DFT results

L12 TiAl3 in Pm-3m, +1% uniaxial strain along [110], other dimensions held
functional: r2SCAN
remark: without LO-TO splitting
highest zone-center phonon: 356 cm-1

Au1 K1 Si2 in P4/mmm, tetragonal
functional: SevenNet-0 (machine-learned potential)
lowest optical phonon at the zone centre (negative if imaginary): -46.43 cm⁻¹

Al2 Si1 in P4/nmm, tetragonal
functional: PBEsol
volume: 16.2 Å³/atom

C1 Si7 in I-42m, tetragonal
functional: M11
calculated band gap: 5.35 eV

Zn2Ga3AlO8 in R-3m, +3% biaxial strain in the (0001) plane
functional: PBEsol
mean in-plane stress, positive in tension: 10.59 GPa

ordered TiSi0.75Ge0.25 in Cm, monoclinic
functional: PBEsol
formation energy: -0.80 eV/atom

Cd1 S1 Se1 Sn1 in P-6m2, hexagonal
functional: HISS+SOC
volume: 23.8 Å³/atom

SmBi2O4Br in P4/mmm
functional: r2SCAN
magnetic moment: 0.62 μB/atom

trigonal barium silicide
functional: HSE06
density of states within about 0.2 eV of the Fermi level: 0.222 states/eV per atom
mean Fermi velocity: 6.227 10⁵ m/s

Cd1 Se2 Te2 Zn3 in R3m, rhombohedral
functional: HSE06
electron effective mass: 0.12 m_e

Al3 Ru4 Zr1 in P4/mmm, tetragonal
functional: LDA
density of states within about 0.2 eV of the Fermi level: 0.717 states/eV per atom

Au1 Pd1 Rh1 Zr1 in Pmmm, orthorhombic, ε_[010] = -1.6%, uniaxial
functional: PET-MAD-S 1.6 (machine-learned potential)
lowest optical phonon at the zone centre (negative if imaginary): 107.5 cm⁻¹